Simulation summary

HSE06 ΔSCF on r2SCAN+rVV10 geometries run on hydroxylated anatase TiO2(001), with 4.7 terminal OH per nm², Cl atom (in Cl2Ti; bonded to Ti; accepting an H bond from O; one of 2 alike) of the adsorbed product of the step O-H* + O-TiCl3* → (O)2TiCl2* + HCl (earlier: TiCl4 binds at O-H and loses Cl as HCl), coverage 0.78 per nm² (remark: not checked against measurements; the real surface's full reconstruction is left out; the product may have lower forms) finished: Cl 2p3/2 binding energy shift relative to Cl bonded to Ti in gas-phase TiCl4 = -1.56 eV
PBEsol ΔSCF on r2SCAN+rVV10 geometries run on adsorbate-free (111) surface of CoSi2 with Si/Co/Si as its top three atomic layers, Cl atom (bonded to Al, and to Si of the surface) of intact adsorbed AlMe2Cl, areal coverage of 0.91 per square nanometer (remark: not checked against measurements; at best metastable, as a reacted form is lower) finished: core-level Cl 2p3/2 binding-energy shift (relative to Cl bonded to Al in gaseous AlMe2Cl, after adding the adsorbate-free surface's work function) = -1.26 eV